We ran SCAN on YMnSi [P4/nmm] and found that its formation enthalpy is -0.65 eV atom⁻¹.
When Sr5Rh16O32 [P1] is calculated with r²SCAN, the elongation of the crystal's equilibrium form is 1.45, the flatness of the Wulff construction is 1.05, the relative area of the most exposed facet family in the Wulff construction is 27 %, the weighted surface energy of the Wulff shape is 1.23 J m-2, the 5 nm particle formation energy is -1.259 eV atom⁻¹ and the Wulff shape sphericity Ψ is 0.89.